Calculated properties

an optimally tuned hybrid (PBE-based, with a spin-orbit correction) run on tetragonal InTlSe2 finished: calculated smallest vertical gap minus fundamental gap at the optimally tuned hybrid level = 0.00 eV
r2SCAN+rVV10 run on RhAu3Sb2 (P1) finished: total magnetic moment per atom = 0.00 μB per atom
r2SCAN+rVV10 run on SnZrHfO6 (P21/c, #14), spin polarization neglected finished: cell volume per atom = 11.7 Å³ per atom
r2SCAN+rVV10 run on SnIn2CdAs4 (I-42m, #121) finished: total magnetic moment per atom = 0.00 μB per atom